DFT results

Compound, Space group, Case, Method, Remark, Result
Ta6W5Mo, Immm, -, EAM (force field), -, lowest Γ-point phonon frequency excluding acoustic modes (imaginary reported as negative) 82.09 1/cm
Ba4GeP, Fddd, "neutral Ge vacancy, 24-atom cell, from the pure elements", SevenNet-l3i5 (machine-learned potential), -, E_f 1.22 eV
hexagonal RuCo2Ni(11-20) slab, P-6m2, 5.1 Å slab, HSE06, "doubtful: the cells may be in different spin or electronic states, so their differences needn't come from the stated change", D(E) averaged from about 0.2 eV below to about 0.2 eV above EF 0.306 states/eV per atom; spin polarization near the Fermi level -22.97 %
tetragonal Rb2VF4, I4/mmm, -, vdW-DF2, -, highest spin magnetic moment among all atomic sites 2.676 μ_B
monoclinic Co2Pt5Ni3(100) slab, C2/m, 16.3 Å slab, SOGGA, -, work function φ 4.85 eV
trigonal GaAl3N2P2, P3m1, -, GAM, doubtful: it includes the strain energy of another functional's geometry, ΔHf 0.04 eV per atom
cubic MoN (molybdenum mononitride), Pm-3m, -, r2SCAN, -, a 4.094 Å
orthorhombic ScPt2Ge, Cmcm, -, PET-OMAD-S (machine-learned potential), -, bulk elastic modulus 167 GPa
rhombohedral Ca3SiN3, R-3, -, LDA, doubtful: it includes the strain energy of another functional's geometry, ΔHf -1.37 eV per atom
orthorhombic ScPtGe, Pnma, "neutral Pt self-interstitial (Pt_{i}), 24 atoms per supercell", PBEsol, -, D(E) averaged from about 0.4 eV below to about 0.4 eV above EF 0.382 states/eV per atom
trigonal V2SnO6, P-31m, -, r2SCAN, -, magnetic moment 0.22 μB/atom
orthorhombic TiRuSi, Pnma, -, r2SCAN, -, a 6.123 Å; unit cell dimension b 3.975 Å; lattice parameter c 7.111 Å